formula, symmetry, case, method, remark, formation energy E_f [eV]
Ba8Bi5Te (barium bismuth telluride), I-4, "C_{i}⁰, supercell size: 28 atoms, reference: pure elements", optB88-vdW, doubtful: it includes the strain energy of another functional's geometry, 3.4